Computed values

Compound & Method & Shortest interfacial contact distance [Å] & Interface dipole barrier [eV] \\
\hline
Fm-3m Ag(100) on P212121 BaGeO3(001) & r²SCAN+rVV10 & 2.36 & 1.52 \\
Ni3Ge(100) (Pm-3m)/cesium lead fluoride (100) (Pm-3m), lattice match 2 & r²SCAN+rVV10 & 2.16 & 1.48 \\
LiPd(0001) (P-6m2)/potassium antimonide (0001) (P6_3/mmc) & r²SCAN+rVV10 & 2.84 & 2.98 \\
P6/mmm HfB2(11-20) on I4/mcm KN3(112) & r²SCAN+rVV10 & 1.44 & 2.36 \\